Simulation summary

Calculations on a (001) slab of Ba₃Au₂Ge₄ (thickness t ≈ 9 Å (ordered-cell indices), La substitution at the outermost Ba sites) with HSE03 yield an E_vac − E_F of 3.9 eV.
With HSE06, we obtain for the (110) surface of MgPtIn in F4̄3m, #216 (8.9 Å thin film) an E_vac − E_F of 4.0 eV.
Calculations on the (0001) surface of Ti₂TaMo₂ in R3̄m, #166 (13.9 Å thin film) with r²SCAN yield an E_vac − E_F of 3.6 eV.
With HSE06, we obtain for a (100) slab of Y₂GaSi₂ (around 8 Å in thickness, indices relative to the ordered structure's axes) an E_vac − E_F of 3.6 eV.
With optB88-vdW, we obtain for a (001) slab of Rh₂B (~8 Å thick) an E_vac − E_F of 5.4 eV.
With PBEsol, we obtain for the (100) surface of Ti₂VSi₂Ge in Cmmm, #65 (10.6 Å thin film) an E_vac − E_F of 4.1 eV.
With r2SCAN+SOC, we obtain for the (101̄0) surface of C14 Laves phase CaCd₂ (10.3 Å thin film) an E_vac − E_F of 3.2 eV.
Calculations on the (110) surface of ScAg₈Zn₂ in C2/m, #12 (4.0 Å thin film) with PBEsol yield an E_vac − E_F of 4.4 eV.